Calculated properties

With r2SCAN, we obtain for Sn on Ga's site near the interface of amorphous SiO2 on amorphous InGaZnO4 (model 2) (6.3 Å into the amorphous InGaZnO4 from interface 1, at a site bonded to 4 O, Fermi level at the VBM of amorphous InGaZnO4, against grey Sn and α-Ga) (remark: one site in one model; not checked against measurements) a formation energy (charge +1) of -0.11 eV.
Calculations on Si substituting for Ga near the a-Al2O3/a-InGaZnO4 interface (0.3 Å into the amorphous InGaZnO4 from interface 2, at a site bonded to 5 O, Fermi level at the VBM of amorphous InGaZnO4, against Si and α-Ga) with HSE06 (remark: one site in one model; a hybrid's energy for a metal is a doubtful reference; not checked against measurements) yield a formation energy (charge +1) of -4.79 eV.